Computed values

| crystal | symmetry | system | method | remark | defect formation energy [eV] |
|---|---|---|---|---|---|
| europium dicarbide (EuC2) | I4/mmm | neutral O at an interstitial site (O_i), 24-atom host supercell, C-rich regime | DFT-r2SCAN | - | -2.0 |
| Ca2HgBr6 | C2/m | neutral Hg interstitial, 27-atom cell, from the pure elements | PET-OMat-S+D3(BJ) (machine-learned potential) | - | 0.9 |
| AuSr2Ge3 | Fmmm | neutral Au vacancy (V_Au), 24-atom supercell, referenced to the pure elements | DFT-PBEsol | - | 1.3 |
| Ga5AlP2As4 | Pmm2 | neutral As-on-Ga antisite (site 4 of 5), 24-atom cell, from the pure elements | DFT-PBEsol | - | 2.1 |
| Sr2OPo | P4/nmm | neutral O vacancy (V_O), 32-atom supercell, referenced to the pure elements | DFT-r2SCAN | - | 6.5 |
| ZrAg2Sr2S5 | C2/m | neutral Ag vacancy (V_Ag), 30-atom supercell, referenced to the pure elements | rev-vdW-DF2 | - | 0.7 |
| GaZrSe | P4/nmm | neutral Ga on the Zr site (Ga_Zr), 24-atom supercell, referenced to the pure elements | DFT-r2SCAN | - | 3.5 |
| AlCu2Pt | I-4m2 | neutral Cu on the Al site (Cu_Al), 32-atom supercell, referenced to the pure elements | r²SCAN+SOC | - | 1.2 |
| WVS3Se | P3m1 | neutral Se interstitial, 36-atom cell, from the pure elements | vdW-DF | doubtful: it includes the strain energy of another functional's geometry | 3.2 |
| GeBiTe3 | P-1 | neutral Te vacancy (V_Te) (6-fold site), 30-atom supercell, referenced to the pure elements | r²SCAN+rVV10 | - | 0.7 |
| NbMoS2Se2 | Imm2 | neutral Nb vacancy (next to 4 S and 2 Se), 24-atom cell, from the pure elements | DFT-HSE06 | doubtful: it includes the strain energy of another functional's geometry | 5.9 |
| Cu2Ca2AsSb | P-6m2 | neutral Cu vacancy (V_Cu) (next to 3 As), 24-atom supercell, referenced to the pure elements | DFT-r2SCAN | - | -0.1 |
| In3AgAuPdY3 | P3 | neutral In on the Y site (In_Y), 27-atom supercell, referenced to the pure elements | PET-OMat-S (machine-learned potential) | - | 1.7 |
| YPtSi | Pnma | neutral Y interstitial, 24-atom cell, from the pure elements | DFT-PBEsol | - | 4.8 |
| Ti2Ir9Ni | P4/mmm | neutral Ir-on-Ti antisite, 48-atom cell, from the pure elements | DFT-HSE06 | doubtful: it includes the strain energy of another functional's geometry | 3.3 |
| Ge3Si4 | I-4m2 | neutral Ge vacancy (V_Ge) (site 4 of 4), 28-atom host supercell, Ge-rich regime | DFT-HSE06 | doubtful: it includes the strain energy of another functional's geometry | 3.8 |
| In6P5Sb | P3m1 | neutral P vacancy (V_P) (site 3 of 5), 36-atom supercell, referenced to the pure elements | SCAN+rVV10 | doubtful: it includes the strain energy of another functional's geometry | 2.5 |
| Ni8PdFeMn2 | Amm2 | neutral Fe on the Ni site (Fe_Ni) (site 5 of 5), 24-atom supercell, referenced to the pure elements | DFT-HSE06 | doubtful: it includes the strain energy of another functional's geometry | 0.4 |
| Bi2MgSrCs2 | P-4m2 | neutral native Bi interstitial (Bi_i), 24-atom supercell, referenced to the pure elements | MACE-MPA-0+D3(BJ) (machine-learned potential) | - | 0.4 |
| AlRh2Sc3 | P4/mmm | neutral Rh vacancy (V_Rh), 24-atom supercell, referenced to the pure elements | DFT-PBEsol | - | 2.5 |
| GaTlF6 | R-3 | neutral Tl vacancy (V_Tl), 32-atom supercell, referenced to the pure elements | DFT-PBEsol | - | 10.9 |
| ScMg2SbO6 | R3 | neutral O vacancy (V_O) (site 2 of 2), 40-atom supercell, referenced to the pure elements | DFT-PBEsol | - | 4.7 |
| Al9Sc2Mg | P4/mmm | neutral Mg on the Sc site (Mg_Sc), 48-atom supercell, referenced to the pure elements | PET-OMAD-S (machine-learned potential) | - | 2.0 |
| Zn8LaCa3 | P3 | neutral Zn vacancy (V_Zn) (site 1 of 4), 36-atom supercell, referenced to the pure elements | DFT-PBEsol | - | 1.5 |
| AlIn5P4Sb2 | Pmm2 | neutral Sb on the In site (Sb_In) (next to 2 P and 2 Sb), 24-atom supercell, referenced to the pure elements | r²SCAN+D3(BJ) | - | 1.9 |
| K2TeBr4I2 | C2/m | neutral K vacancy (V_K), 36-atom supercell, referenced to the pure elements | PET-OMat-S+D3(BJ) (machine-learned potential) | - | 3.9 |
| VNbB | I4/mmm | neutral Nb vacancy (Vac_Nb), 30-atom supercell, referenced to the pure elements | DFT-PBEsol | - | 6.0 |
| Pd4GeSe8 | R-3m | neutral Pd vacancy (site 2 of 2), 26-atom cell, from the pure elements | DFT-PBEsol | - | 2.5 |
| ScY3La2Te6 | P-1 | neutral Sc on the Y site (Sc_Y) (site 1 of 2), 36-atom supercell, referenced to the pure elements | MACE-MPA-0 (machine-learned potential) | - | 0.6 |
| Mn2Nb | P6_3/mmc | neutral Mn vacancy (V_Mn) (site 1 of 2), 36-atom host supercell, Nb-rich regime | OFR2 | doubtful: it includes the strain energy of another functional's geometry | 2.3 |
| Al2Ga4InAs7 | R3m | neutral As vacancy (V_As) (site 3 of 7), 42-atom supercell, referenced to the pure elements | DFT-PBEsol | - | 3.8 |
| Hf4MgN5 | I4/m | neutral H at an interstitial site (H_i), 30-atom supercell, referenced to the pure elements | DFT-PBEsol | - | 1.5 |